## Li23CuNb8O32 (Cm), gap: HSE06, wavelength: 589, thickness: 500
r²SCAN with independent particles and HSE06's gap results
spread of the onset of absorption between polarisations: 0.15 eV
absorption coefficient at 589 nm: 0.00 per μm
limiting solar efficiency of a film 500 nm thick: 1.6 %
electronic permittivity by independent particles: 3.89
Abbe number: 30.4

## calcium pyrovanadate (P-1), gap: HSE06, wavelength: 589, thickness: 500
r²SCAN with independent particles and HSE06's gap results
spread of the onset of absorption between polarisations: 0.08 eV
absorption coefficient at 589 nm: 0.00 per μm
limiting solar efficiency of a film 500 nm thick: 0.0 %
electronic permittivity by independent particles: 3.98
Abbe number: 26.7

## delafossite copper indium oxide, gap: HSE06, wavelength: 589, thickness: 500
r²SCAN with independent particles and HSE06's gap results
spread of the onset of absorption between polarisations: 0.31 eV
absorption coefficient at 589 nm: 0.00 per μm
limiting solar efficiency of a film 500 nm thick: 2.6 %
electronic permittivity by independent particles: 4.29

## Li2CaO2 (P-3m1), gap: HSE06, wavelength: 589, thickness: 500
r²SCAN with independent particles and HSE06's gap results
spread of the onset of absorption between polarisations: 0.09 eV
absorption coefficient at 589 nm: 0.00 per μm
limiting solar efficiency of a film 500 nm thick: 0.0 %
electronic permittivity by independent particles: 3.00
Abbe number: 45.9

## lead pyrophosphate (P-1), gap: HSE06, wavelength: 589, thickness: 500
r²SCAN with independent particles and HSE06's gap results
spread of the onset of absorption between polarisations: 0.20 eV
absorption coefficient at 589 nm: 0.00 per μm
limiting solar efficiency of a film 500 nm thick: 0.0 %
electronic permittivity by independent particles: 3.47
Abbe number: 37.2

## bixbyite In2O3 (Ia-3), gap: HSE06, wavelength: 589, thickness: 500
r²SCAN with independent particles and HSE06's gap results
spread of the onset of absorption between polarisations: 0.00 eV
absorption coefficient at 589 nm: 0.00 per μm
limiting solar efficiency of a film 500 nm thick: 2.2 %
electronic permittivity by independent particles: 3.96
expt.: electronic permittivity = 3.95

## K2TiO3 (Cmcm), gap: HSE06, wavelength: 589, thickness: 500
r²SCAN with independent particles and HSE06's gap results
spread of the onset of absorption between polarisations: 0.92 eV
absorption coefficient at 589 nm: 0.00 per μm
limiting solar efficiency of a film 500 nm thick: 0.0 %
electronic permittivity by independent particles: 3.18
Abbe number: 36.3

## HfSnO4 (Cmmm), gap: G0W0, wavelength: 589, thickness: 500
r²SCAN with independent particles and G0W0's gap results
spread of the onset of absorption between polarisations: 0.50 eV
absorption coefficient at 589 nm: 0.00 per μm
limiting solar efficiency of a film 500 nm thick: 0.0 %
electronic permittivity by independent particles: 3.74
Abbe number: 49.7

## wolframite InTaO4 (P2/c), gap: G0W0, wavelength: 589, thickness: 500
r²SCAN with independent particles and G0W0's gap results
spread of the onset of absorption between polarisations: 0.13 eV
absorption coefficient at 589 nm: 0.00 per μm
limiting solar efficiency of a film 500 nm thick: 0.0 %
electronic permittivity by independent particles: 4.10
Abbe number: 41.1

## BaSr2O3 (P-3m1), gap: HSE06, wavelength: 589, thickness: 500
r²SCAN with independent particles and HSE06's gap results
spread of the onset of absorption between polarisations: 0.02 eV
absorption coefficient at 589 nm: 0.00 per μm
limiting solar efficiency of a film 500 nm thick: 0.0 %
electronic permittivity by independent particles: 3.49
Abbe number: 31.6